trigonal Ni<sub>2</sub>IrSi<sub>6</sub> (space group P-3m1) was studied in SCAN, where its V/N equals 13.7 Å^3/atom.
Within SevenNet-0 (machine-learned potential), HfZr3O8 (space group P-4m2) (-1.5% biaxial strain in the (001) plane) is found to have a V/N of 11.4 Å^3/atom.